HfZr3Pt4Ge4 (P-43m) | DFT-PBE (remark: doubtful: it includes the strain energy of another functional's geometry) | mixing enthalpy with respect to F-43m ZrPtGe and F-43m HfPtGe: -0.814 meV atom⁻¹
Ge4Hf3Pt4Zr (P-43m, no. 215) | HSEsol (remark: doubtful: it includes the strain energy of another functional's geometry) | mixing enthalpy with respect to F-43m ZrPtGe and F-43m HfPtGe: -0.282 meV atom⁻¹